Crystal & Case & Functional & e33^clamped-ion [C m⁻²] & Internal-strain part of the piezoelectric stress constant e33 [C m⁻²] & Clamped-ion component C33 of the elastic tensor [GPa] \\
\hline
B4 ZnO with 8.33% S occupancy of the anion site & σ = 0, Zn48O44S4 supercell, monodomain & r2SCAN+rVV10 & -0.66 & 1.91 & 301 \\